Computed values

HSE06 predicts that cubic perovskite caesium calcium fluoride (space group Pm-3m, #221) has a formation energy of -3.58 eV/atom.

r2SCAN+rVV10 gives Ba2HfSe4 (space group I4/mmm) a formation energy of -2.04 eV/atom.

r2SCAN gives Li<sub>2</sub>PtGa<sub>2</sub> (space group R-3m, #166) a formation energy of -0.67 eV/atom.

r2SCAN predicts that LiNb<sub>2</sub>O<sub>4</sub> (space group Pmma, #51) has a formation energy of -2.58 eV/atom.

r2SCAN predicts that Hf<sub>3</sub>RuB<sub>4</sub> (space group Pmmm, #47) has a formation energy of -0.97 eV/atom.

r2SCAN predicts that Nb3Au (space group Pm-3n) has a formation energy of -0.13 eV/atom.

r2SCAN+rVV10 gives NbSiAs (space group P4/nmm, #129) a formation energy of -0.67 eV/atom.

r2SCAN predicts that PaHO (space group F-43m, #216) has a formation energy of -2.01 eV/atom.

r2SCAN gives MgGa<sub>2</sub>Ge<sub>2</sub>O<sub>8</sub> (space group P2<sub>1</sub>, #4) a formation energy of -2.06 eV/atom.

r2SCAN+rVV10 gives LaPS (space group P2<sub>1</sub>/m, #11) a formation energy of -1.92 eV/atom.

r2SCAN predicts that LaCd2Si2 (space group I4/mmm) has a formation energy of -0.15 eV/atom.

r2SCAN predicts that Zr<sub>4</sub>BSe<sub>3</sub> (space group P-3m1, #164) has a formation energy of -1.27 eV/atom.

r2SCAN+rVV10 predicts that chalcopyrite InAlAs<sub>2</sub> has a formation energy of -0.48 eV/atom.

r2SCAN+rVV10 gives Sc<sub>2</sub>BC<sub>2</sub> (space group I4/mmm, #139) a formation energy of -0.72 eV/atom.

r2SCAN predicts that RbSeO<sub>2</sub>F (space group Pc, #7) has a formation energy of -1.65 eV/atom.

r2SCAN gives ZnGa<sub>2</sub>As<sub>3</sub>H<sub>3</sub>Se (space group Cmc2<sub>1</sub>, #36) a formation energy of -0.27 eV/atom.

r2SCAN gives CsZn2InTe4 (space group Ama2, no. 40) a formation energy of -0.69 eV/atom.

r2SCAN+rVV10 gives BaPoO<sub>3</sub> (space group R3c, #161) a formation energy of -2.04 eV/atom.

HSE06 gives Li2ZnSiTe4 (space group I-42m) a formation energy of -0.63 eV/atom.

rev-vdW-DF2 predicts that BaBiPo2Te (space group P21/m) has a formation energy of -0.79 eV/atom.

r2SCAN predicts that Li3WO3N (space group Pc) has a formation energy of -1.98 eV/atom.

r2SCAN gives RbAc<sub>2</sub>CuTeSe<sub>3</sub> (space group Cmcm, #63) a formation energy of -1.74 eV/atom.

r2SCAN gives Ca<sub>2</sub>YH<sub>2</sub>F<sub>5</sub> (space group Imm2, #44) a formation energy of -3.20 eV/atom.

r2SCAN predicts that Li<sub>2</sub>ZnAl<sub>2</sub>O<sub>5</sub> (space group P2<sub>1</sub>, #4) has a formation energy of -2.67 eV/atom.

r2SCAN gives NpHfN<sub>2</sub> (space group R-3m, #166) a formation energy of -1.79 eV/atom.

r2SCAN gives CeThOsIr (space group Amm2) a formation energy of -0.60 eV/atom.

r2SCAN predicts that SrOs<sub>2</sub>P<sub>2</sub> (space group I4/mmm, #139) has a formation energy of -0.75 eV/atom.

r2SCAN+rVV10 gives Li<sub>2</sub>CuAl (space group P4/nmm, #129) a formation energy of -0.15 eV/atom.

r2SCAN+rVV10 gives RbBa<sub>2</sub>I<sub>4</sub>Cl (space group I4/mcm, #140) a formation energy of -2.13 eV/atom.

r2SCAN predicts that K<sub>3</sub>Pd<sub>4</sub>Ag<sub>11</sub> (space group P6/mmm, #191) has a formation energy of -0.02 eV/atom.

r2SCAN predicts that Mg<sub>2</sub>PdGa (space group F-43m, #216) has a formation energy of -0.40 eV/atom.

r2SCAN gives NaOH·H<sub>2</sub>O (space group Cc, #9) a formation energy of -1.26 eV/atom. In experiments on NaOH(H2O) (Pbca), the formation enthalpy is -732.7 kJ/mol, or -1.266 eV/atom (298 K).